1. LaAg2Al2 (I4/mmm), on the lattice of LaAg2Sn2: DFT (r2SCAN) mean distance to the nearest neighbour 2.911 Å, mean distance from the Al site to its 5 nearest neighbours 2.772 Å
2. tetragonal Tl2ZnGeS4 (I-42m), with the lattice vectors of Tl2CdGeS4: DFT (r2SCAN) mean distance to the nearest neighbour 2.536 Å, mean distance from the Zn site to its 4 nearest neighbours 2.438 Å
3. monoclinic silicon(IV) oxide (SiO2) (C2), uniaxial strain ∥ [100]: +1.5%, transverse dimensions constant: DFT (r2SCAN) mean distance to the nearest neighbour 1.615 Å, shortest distance from O to its first shell of neighbours 1.606 Å, longest distance from O to its first shell of neighbours 1.636 Å
4. cubic LaPtSb (F-43m), with the lattice vectors of LaNiSb: DFT (r2SCAN) mean distance to the nearest neighbour 2.858 Å, mean distance from the Pt site to its 8 nearest neighbours 2.858 Å
5. tetragonal RbKCaH4 (I4mm), sheared by +5.4% between the [001] and [100] axes: DFT (r2SCAN) mean distance to the nearest neighbour 2.410 Å, shortest distance from Rb to its first shell of neighbours 2.805 Å, longest distance from Rb to its first shell of neighbours 3.167 Å
6. rhombohedral BeZn4SSe4 (R3m), with the lattice vectors of BeCd4SSe4: DFT (r2SCAN) mean distance to the nearest neighbour 2.511 Å, mean distance from the Zn site to its 4 nearest neighbours 2.578 Å
7. Ga3Al2P2Sb3 (R3m), on the lattice of Ga3Al2As2Sb3: hybrid DFT (HSE06) mean distance to the nearest neighbour 2.526 Å, mean distance from the P site to its 4 nearest neighbours 2.499 Å
8. tetragonal MgZnSSe (P-4m2), +3% equibiaxial strain in (001), other strain components zero: DFT (r2SCAN) mean distance to the nearest neighbour 2.474 Å, shortest distance from Se to its first shell of neighbours 2.502 Å, longest distance from Se to its first shell of neighbours 2.595 Å
9. cubic Na3BiS4 (I-43m), with the lattice vectors of Na3SbS4: hybrid DFT (HSE06) mean distance to the nearest neighbour 2.629 Å, mean distance from the Bi site to its 4 nearest neighbours 2.430 Å
10. Ba3V2O8 (R-3m), +1.5% uniaxial strain along [1-100], other dimensions held: DFT (r2SCAN) mean distance to the nearest neighbour 1.931 Å, shortest distance from Ba to its first shell of neighbours 2.615 Å, longest distance from Ba to its first shell of neighbours 2.996 Å
11. orthorhombic Rb2SICl3Br2 (Fmm2), with the lattice vectors of Cs2SICl3Br2: DFT (r2SCAN) mean distance to the nearest neighbour 2.742 Å, mean distance from the Rb site to its 12 nearest neighbours 3.810 Å
12. tetragonal YHfIr2Al (I-4m2), with the lattice vectors of YTiIr2Al: DFT (r2SCAN) mean distance to the nearest neighbour 2.657 Å, mean distance from the Hf site to its 8 nearest neighbours 2.701 Å